compound, space group, system, method, remark, result
NiAsSe, P2_13, 4 GPa, GGA-PBE, -, DOS within ~0.4 eV of E_F 0.478 states/eV per atom
Ir2RuTiO8, Pmmm, -, LAK, -, DOS within ~0.4 eV of E_F 0.451 states/eV per atom
CoPtNi6Si4, Pm, +0.8% uniaxial strain along [010], GGA-PBE, -, DOS within ~0.4 eV of E_F 0.449 states/eV per atom; strain energy 0.443 meV/atom; longitudinal stress in uniaxial tension (+) or compression (−) 1.474 GPa
Ge8Si7C, Cm, 6 GPa, LDA, -, DOS within ~0.4 eV of E_F 0.081 states/eV per atom
polarite (PdBi), -, under biaxial strain of -1.6% in the (100) plane, WC, -, DOS within ~0.4 eV of E_F 0.439 states/eV per atom
VReS4, P-3m1, -, PBE+D3(BJ), -, DOS within ~0.4 eV of E_F 0.692 states/eV per atom; spin polarization near E_F -5.13 %; largest single-site spin moment (m_max) 0.452 μB
WSi3O8, Pmm2, -, r²SCAN, -, DOS within ~0.4 eV of E_F 0.197 states/eV per atom
WGeSi, Ibam, "+2.4% strain along [010], no Poisson relaxation", GGA-PBEsol, -, DOS within ~0.4 eV of E_F 0.201 states/eV per atom; strain energy 10.47 meV/atom; longitudinal stress in uniaxial tension (+) or compression (−) 9.740 GPa
Al2LaB, P6_222, under uniaxial strain of +1% in the [11-20] direction, GGA-PBEsol, -, DOS within ~0.4 eV of E_F 0.482 states/eV per atom
ordered W0.5Mo0.5N, P3m1, "6% unlike-species pairs, P3m1 ordering", PBE+SOC, -, DOS within ~0.4 eV of E_F 0.391 states/eV per atom
ordered SnS0.5Se1.5, P-3m1, -, LDA, doubtful, DOS within ~0.4 eV of E_F 0.403 states/eV per atom
Co9Ta2Ti, P4/mmm, 10 GPa, WC, -, DOS within ~0.4 eV of E_F 1.052 states/eV per atom